According to r²SCAN with HSE06 band edges, a substitutional Ir impurity at the Al site in ordered AlSb0.125As0.875 (F-43m, cubic) (an ordered alloy, on the 16e site with 3 As + 1 Sb neighbours at a mean 2.49 Å) (remark: spin-orbit coupling matters here, and is left out; less sure for a partly filled d or f shell) has a donor level (+1/0) above Ev of 0.78 eV, a donor level (+1/0) below Ec of 0.88 eV, an acceptor level (0/−1) above Ev of 1.35 eV and an acceptor level (0/−1) below Ec of 0.31 eV.
According to r²SCAN+rVV10, a parallel bilayer of Sb2Te3 sliding from AbCaB CaBcA to AbCaB AbCaB stacking (sites lettered from the bottom, anions in capitals) has a lattice constant (fixed at the monolayer value) of 4.263 Å.
According to rev-vdW-DF2//r²SCAN+rVV10, the reaction MoCl5 → MoCl4* + Cl* (dissociative adsorption) on bare (-111) surface of monoclinic HfO2 (1.31 nm² cell) (remark: r2SCAN+rVV10 missed its lab check on barriers; the product has a lower form) has a reverse barrier height Eb,rev of 0.46 eV.
According to DFT-HSE06, ZrO2:Mg,W (6.25 and 6.25 cat%, respectively) in the monoclinic P21/c phase (stress-free, one quasi-random Zr28Mg2W2O64 cell) has an average clamped static dielectric constant of 20.5, a minimum principal value of the static relative permittivity tensor at fixed strain of 16.7, an ε2^S (static, ε1^S ≤ ε2^S ≤ ε3^S, principal values) of 21.5 and a maximum principal value of the clamped static dielectric tensor (constant strain) of 23.1.
According to harmonic transition-state theory on rev-vdW-DF2, the reaction TaH2(NH3)Cp2* → TaH2(NH2)Cp2* + H* on N-terminated ε-TaN(10-11) (remark: this method missed its lab check on barriers; an adsorbate's ring lies on the surface, and has nearly left its metal; the saddle is mainly another motion than the bond's breaking) has a base-10 logarithm of the forward reaction rate constant in s⁻¹ at 200 °C of 0.0, a base-10 logarithm of the forward reaction rate constant in s⁻¹ at 300 °C of 2.5 and a base-10 logarithm of the forward reaction rate constant in s⁻¹ at 400 °C of 4.2.
At the HISS level, the complex formed by H in an interstitial position and antisite Ga on the As sublattice in zincblende AsGa (net spin 1 μB at charge 0 and 0 μB at charge -1) (remark: such barriers missed their lab check, and real ones can be far lower) shows a classical e⁻ capture barrier (CCD curve crossing, q_initial = 0) of 0.43 eV, a Marcus electron-capture barrier, q = 0 of 0.65 eV and an activation barrier for capture of a hole at charge -1, Marcus model of 0.08 eV.
According to PBE0-D3(BJ)/SMD//B3LYP-D4 with no outer waters, the aqueous conversion of [Fe(C5H7O2)2(H2O)2]⁺ (octahedral, sextet, ligand bound by 4 carbonyl O) to [Fe(C5H7O2)2(H2O)]⁺ (trigonal bipyramidal, sextet, ligand bound by 4 carbonyl O) (balanced by liquid water; ligand, in any protonation state: acetylacetonate) (remark: not checked against measurements) has a standard Gibbs energy change (ΔG°, 25 °C) of 18.8 kJ/mol.
According to DFT-PBEsol, Cu in place of Mo at the MoSi2(110) (tetragonal) / TiN(111) (N-terminated) coincidence interface (one solute atom per 0.71 nm², matched at 4:9 surface cells, rotated by 0.1°, TiN strained by 0.9% and 0.6%) (remark: not checked against measurements; an idealized interface, with no sites tried inside the TiN; the solute relaxes over 1 Å off that site) has an energy of the solute at its most stable segregation site minus that on a substitutional site in bulk MoSi2 of -2.28 eV.
At the DD-PBE0 on HSE06 geometries level, Ni on Al's site in wurtzite AlN (P63mc) (charge 0, spin 3/2, about C3v symmetry, nucleus: Al with 4 N at 1.88 to 1.90 Å, 3.11 Å from the atom with the most spin, mean of 6 alike) (remark: the isotropic part lacks core polarization) shows a ²⁷Al isotropic hyperfine coupling constant of 0.71 MHz and a ²⁷Al anisotropic hyperfine constant b (A∥ = a + 2b) of 0.59 MHz.
At the harmonic transition-state theory on r²SCAN+rVV10//rev-vdW-DF2 level, the reaction cyclo[CH2CH2CH2CHCH2CH2CHCH]* → cod* + H* on Al/Cu-terminated θ-CuAl2(101) (cod: 1,5-cyclooctadiene) (remark: the same calculation in rev-vdW-DF2 missed its lab check on barriers; the barrier may be too low, as DFT didn't follow the whole path) shows a base-10 logarithm of the forward reaction rate constant in s⁻¹ at 200 °C of -0.4, a base-10 logarithm of the forward reaction rate constant in s⁻¹ at 300 °C of 2.0, a base-10 logarithm of the forward reaction rate constant in s⁻¹ at 400 °C of 3.7 and a common logarithm of the rate constant of the back reaction in s⁻¹ per site, at 300 °C and unit coverages of 5.9.
At the RPBE level, a silicon dangling bond back-bonded to three silicon atoms near the interface of Al2O3 with Si(001) (0.9 Å into the Si from interface 1, the upper (001) face of Si against Al2O3, total charge 0, reaction: Si-H + NH3 → Si-NH2 + H2) (remark: one path at one site in one model; an end point may not be fully relaxed; not checked against measurements) shows a FS energy vs. lone neutral passivated center and NH3(g) of 1.00 eV.
According to PBEsol at r²SCAN's lattice, the complex formed by a substitutional Si impurity at the Ga site and a substitutional In impurity at the Ga site in wurtzite GaN (charge +1, C1 symmetry) has an average distance between the defect Si atom and 4 neighboring N atoms of 1.783 Å.
At the B3LYP-D4/C-PCM level, the intermediate in the aqueous cleavage of the Si-C bond of Si(OH)3-CH3 (a cluster model of a low-k organosilicate) by HF (no further explicit waters, etchant at 1 mol/L, associative path; at this point: adduct) shows an interatomic distance r(Si-C) for the bond to the departing group of 1.862 Å, a new Si–F bond length of 1.730 Å and a ∠(new ligand–central atom–leaving group) of 94 degrees.
At the r²SCAN ΔSCF level, the nearest metal to an H on metal at an O vacancy holding one H (charge -1; with two electrons trapped on metals) in amorphous oxide with a metal composition of In:Ga:Zn = 5:1:3 (remark: not checked against measurements; a learned potential made the glass; most sites may ionize in a larger cell; most sites are probably less stable than at charge +1) shows a site-to-site variation (1σ) in the In 3d core-level shift across the 5 sites where the atom in question is In of 0.22 eV and a site-to-site variation (1σ) in the Zn 2p core-level shift across the 10 sites where the atom in question is Zn of 0.40 eV.
At the TASK level, a Si dangling bond (backed by three C) with N in place of the Si near the interface of SiO2 on the polar faces of 4H-SiC (model 3) (0.7 Å into the 4H-SiC from interface 1, the Si face, (0001), of 4H-SiC against SiO2) (remark: one site in one model; one charge is only metastable; the defect moves or rebonds away from this site; the same calculation in HSE06 missed its lab check) shows a Fermi level above the 4H-SiC VBM at which charge states +2 and +1 have equal formation energy of -0.57 eV.
According to r²SCAN+rVV10, the etch step *RuCl3 + *Cl → RuCl4(g) (the Ru is an adatom, and takes Cl from the terrace) on RuAl(110) with 6.0 Cl per nm² on its terrace (1.00 nm² cell) (remark: not checked against measurements; a structure isn't fully relaxed; its electronic state is in doubt; r2SCAN+rVV10's magnetism here may be an artefact; the open-shell product is less sure) has a ΔE_rxn (to separated products) of 5.18 eV and a desorption energy of the gaseous reaction product of 5.35 eV.
At the DFT-HSE06 level, an As monovacancy near the interface of HfO2-capped, Ga-terminated GaAs(001) (7.6 Å into the GaAs from interface 1, the upper cation-terminated (001) face of GaAs against HfO2, at a site bonded to 4 Ga) (remark: one site in one model; one charge is only metastable; includes a wider rearrangement of the stack; this method missed its lab check; includes rebonding) shows a trap energy ET − Ev in GaAs band-edge reference, vertical transition -1 → -2 of 1.76 eV, a lattice relaxation energy following the vertical -1 → -2 transition of 0.33 eV, a trap energy ET − Ev in GaAs band-edge reference, vertical transition -2 → -1 of 0.71 eV, a lattice relaxation energy following the vertical -2 → -1 transition of 0.73 eV and a configuration coordinate displacement ΔQ for the -1/-2 transition of 14.6 amu^½ Å.
At the HSE06 on r²SCAN+rVV10 geometries level, perovskite CaTiO3 where K substitutes for 4 Ca and Ta substitutes for 4 Ti, per 8 formula units (one quasi-random cell, stress-free, space group P1) (remark: not checked against measurements) shows a calculated band gap of 3.71 eV.
According to rev-vdW-DF2, the band of the Si-N stretch of NH bonded to Hf and Si (one mode per cell) at the reacting site after the step N-H* + Hf(MeCp)2Me(OMe) → N-Hf(MeCp)2(OMe)* + CH4 on (0001) surface of β-Si3N4 bearing 6.0 NH2 and 6.0 NH per square nanometer (1.5 nm² cell) (remark: not checked against measurements; the product may have lower forms) has a surface-normal component of the infrared intensity per cell of 140 km/mol.
According to DFT-HSE06, interstitial-type O defect near the boundary of non-crystalline HfO2 on non-crystalline InGaZn4O7 (0.3 Å into the amorphous HfO2 from interface 2, bonded to 1 O at charge +2, bonded to 1 Hf + 1 In + 1 Zn at charge -2) (remark: one site in one model; includes a wider rearrangement of the stack; the defect moves or rebonds away from this site; not converged with the cell's size; this method missed its lab check) has a U_eff (q = -1) of -0.56 eV.
At the rev-vdW-DF2 level, the band of the antisymmetric stretch of H bonded to Mo and Si (mixed with the symmetric stretch of H bonded to Mo and Si; the higher in wavenumber of 2 such; one mode per cell) at the reacting site before the step SiH2Cl* → SiH2* + Cl* (earlier: SiH2Cl2 dissociates at its bond to Cl) on clean Mo(110) (1.1 nm² cell) (remark: not checked against measurements) shows a surface-normal component of the infrared intensity per cell of 4.0 km/mol.
At the HISS level, the complex formed by antisite Si on the C sublattice and a substitutional Al impurity at the Si site in 4H-CSi (P6_3mc, hexagonal) (on the quasi-cubic site of C and the quasi-cubic site of Si, net spin 1 μB at charge 0 and 0 μB at charge -1) (remark: the pair isn't bound at some charges; such barriers missed their lab check, and real ones can be far lower) shows a classical e⁻ capture barrier (CCD curve crossing, q_initial = 0) of 1.09 eV, a Marcus electron-capture barrier, q = 0 of 1.16 eV and an activation barrier for capture of a hole at charge -1, Marcus model of 0.81 eV.
According to TASK, C on O's site with added H near the interface of amorphous Al2O3 on amorphous InGaZn4O7 (1.9 Å into the amorphous InGaZn4O7 from interface 1) (remark: one site in one model; the glass itself may hold the carrier; the passivant doesn't stay bonded at the defect; includes a wider rearrangement of the stack; the same calculation in HSE06 missed its lab check) has a 0/-1 CTL referenced to the VBM of amorphous InGaZn4O7 of 1.45 eV.
At the HISS level, an O vacancy with added 2 H near the interface of HfO2/SiO2 on Si(001) (0.1 Å into the amorphous SiO2 from interface 1, the upper (001) face of Si against SiO2) (remark: one site in one model; one charge is only metastable; the passivant doesn't stay bonded at the defect; the same calculation in HSE06 missed its lab check) shows an energy of the +2/0 charge transition level above the valence-band maximum of silicon of -1.00 eV and an energy of the +1/0 charge transition level above the valence-band maximum of silicon of -2.18 eV.